Within r2SCAN+rVV10, EuIn<sub>2</sub>P<sub>2</sub> in P6<sub>3</sub>/mmc is found to have a volume-normalised absorption cross-section of a small spherical particle in water over 400–700 nm of 3.5 μm²/μm³ and a volume-normalised absorption cross-section of a small spherical particle in water over 700–1350 nm of 3.0 μm²/μm³.
Y8P3NS3 in R-3m was studied in DFT-r2SCAN, where its volume-normalised absorption cross-section of a small spherical particle in water over 400–700 nm equals 18 μm²/μm³ and its volume-normalised absorption cross-section of a small spherical particle in water over 700–1350 nm equals 17 μm²/μm³.
Mg2NiRuGe2 in Ibam was studied in DFT-r2SCAN, where its volume-normalised absorption cross-section of a small spherical particle in water over 400–700 nm equals 19 μm²/μm³ and its volume-normalised absorption cross-section of a small spherical particle in water over 700–1350 nm equals 6.4 μm²/μm³.
Within DFT-r2SCAN, Ca<sub>2</sub>In<sub>3</sub>Pt<sub>2</sub>Zn in Cm is found to have a volume-normalised absorption cross-section of a small spherical particle in water over 400–700 nm of 19 μm²/μm³ and a volume-normalised absorption cross-section of a small spherical particle in water over 700–1350 nm of 5.7 μm²/μm³.
Within DFT-r2SCAN, Pd3Se in Cmcm is found to have a volume-normalised absorption cross-section of a small spherical particle in water over 400–700 nm of 19 μm²/μm³ and a volume-normalised absorption cross-section of a small spherical particle in water over 700–1350 nm of 5.3 μm²/μm³.
Within DFT-r2SCAN, Cu<sub>3</sub>HfSe<sub>4</sub> in P-43m is found to have a volume-normalised absorption cross-section of a small spherical particle in water over 400–700 nm of 1.5 μm²/μm³ and a volume-normalised absorption cross-section of a small spherical particle in water over 700–1350 nm of 9.2 μm²/μm³.
MgPtZr in Pnma was studied in DFT-r2SCAN, where its volume-normalised absorption cross-section of a small spherical particle in water over 400–700 nm equals 19 μm²/μm³ and its volume-normalised absorption cross-section of a small spherical particle in water over 700–1350 nm equals 5.1 μm²/μm³.
Y3Mg3IrCuAu in P-6 was studied in DFT-r2SCAN, where its volume-normalised absorption cross-section of a small spherical particle in water over 400–700 nm equals 21 μm²/μm³ and its volume-normalised absorption cross-section of a small spherical particle in water over 700–1350 nm equals 5.6 μm²/μm³.